Calculated properties

Within DFT (r2SCAN), CaGe(SO4)3 (space group R3c, No. 161) is found to have a shear modulus of 32.5 GPa, a Young's modulus of 84.6 GPa, a Poisson ratio of 0.30, a density of 2.92 g/cm³, a hydrostatic bulk modulus of 71.4 GPa and a universal anisotropy index of 2.1. LiRaGaF6 (space group P312, No. 149) was studied in DFT (r2SCAN), where its distance to the next valence band equals 0.00 eV.